Computed values

According to DFT-r2SCAN, rhombohedral Hf<sub>3</sub>NbCo<sub>8</sub> in No. 160 has a computed electronic band gap of 0.00 eV. At the r2SCAN+rVV10 level, the (30-31) surface plane of hexagonal Pt<sub>3</sub>AgSn<sub>4</sub> in No. 194 shows a surface energy γ of 1.33 J/m². At the r2SCAN+rVV10 level, triclinic Ca<sub>4</sub>Sc<sub>7</sub>HfZr<sub>4</sub>AsS<sub>23</sub> in No. 1 shows a net spin moment of 0.00 μB/atom. According to DFT-r2SCAN, tetragonal La<sub>16</sub>Ni<sub>8</sub>O<sub>33</sub> in No. 82 has a shear elastic modulus of 69 GPa and a Young's modulus (Y) of 175 GPa. According to DFT-HSE06, trigonal Li<sub>3</sub>BiZn<sub>2</sub>O<sub>6</sub> in No. 151 has a computed electronic band gap of 3.16 eV. At the DFT-r2SCAN level, the (112) surface plane of orthorhombic Ho<sub>2</sub>AlGe<sub>2</sub> in No. 71 shows a surface energy γ of 1.20 J/m². At the DFT-r2SCAN level, the (22-41) surface plane of hexagonal Ba<sub>2</sub>RuGe<sub>3</sub> in No. 189 (remark: perhaps lowered by a distortion) shows a surface energy γ of 0.42 J/m². At the r2SCAN+rVV10 level, the (121) surface plane of monoclinic LaLuSe<sub>3</sub> in No. 11 shows a surface energy γ of 0.80 J/m². At the DFT-r2SCAN level, triclinic Hf<sub>3</sub>Ni<sub>7</sub> in No. 2 shows a shear elastic modulus of 56 GPa and a Young's modulus (Y) of 153 GPa. According to DFT-HSE06, orthorhombic CdBeSe<sub>2</sub> in No. 33 has a computed smallest direct gap of 2.82 eV. At the DFT-r2SCAN level, calcium ferrite-type NaV<sub>2</sub>O<sub>4</sub> shows a maximum local magnetic moment of 1.23 μB, a saturation magnetic polarisation J<sub>s</sub> of 0.50 T, an absolute value of the spin polarization at E<sub>F</sub> of 100 % and a FM stabilisation energy against the most favourable competing order of 20 meV per magnetic atom. According to DFT-HSE06, orthorhombic SiS<sub>2</sub> (silicon(IV) sulfide) in No. 72 has a net spin moment of 0.00 μB/atom. At the DFT-r2SCAN level, the (210) surface plane of full-Heusler Fe<sub>2</sub>ZrSi (no spin) shows a surface energy γ of 2.73 J/m². According to r2SCAN+rVV10, rhombohedral SrHo<sub>2</sub>Te<sub>4</sub> in No. 166 has a ΔE<sub>f</sub> of -1.71 eV/atom. According to DFT-r2SCAN, orthorhombic LaY<sub>2</sub>Co in No. 62 has an average volume per atom of 27.2 Å³ per atom. According to r2SCAN, against HSE06's band edges, the P<sub>S</sub> defect in tetragonal Li<sub>2</sub>BaGeS<sub>4</sub> in No. 121 has a donor energy level below the bottom of the conduction band of 2.65 eV, an acceptor ionization energy ΔE<sub>A</sub> from the valence band edge of 1.62 eV, an energy separation between the deepest defect level and the nearest band edge of 1.62 eV and a classical capture barrier of 0.76 eV. According to r2SCAN+rVV10, cubic PtInSn in No. 216 has a shear elastic modulus of 34 GPa and a Young's modulus (Y) of 93 GPa. At the DFT-r2SCAN level, monoclinic Sr<sub>6</sub>Zr<sub>3</sub>O<sub>10</sub>S<sub>2</sub> in No. 14 shows a clamped-ion permittivity ε<sub>∞</sub> computed with the r2SCAN functional of 4.12. According to DFT-PBEsol, trigonal TiO<sub>2</sub> (titanium(IV) oxide) in No. 150 has a net spin moment of 0.00 μB/atom. At the DFT-r2SCAN level, orthorhombic PdAu<sub>9</sub>Ta<sub>12</sub>N<sub>10</sub> in No. 25 shows a net spin moment of 0.00 μB/atom. At the DFT-HSE06 level, Cm3TaO7 in C2221 shows a computed smallest direct gap of 4.48 eV. At the DFT-HSE06 level, hexagonal SrIn<sub>2</sub>As<sub>2</sub> in No. 194 shows a net spin moment of 0.00 μB/atom. According to r2SCAN+rVV10, hexagonal BePo (beryllium polonide) in No. 186 has a bulk modulus B<sub>0</sub> of 52 GPa. According to DFT-r2SCAN, monoclinic Ba<sub>8</sub>GdZrTi<sub>5</sub>TaO<sub>24</sub> in No. 8 has a ΔE<sub>f</sub> of -3.42 eV/atom.